{"compound": "YCuZnAs2", "space_group": "P3m1", "system": "temperature: 900, bands: hse06, carriers: electrons, doping: 19", "method": "perturbation theory (r2SCAN)", "ε_∞ used in AMSET": 16.9}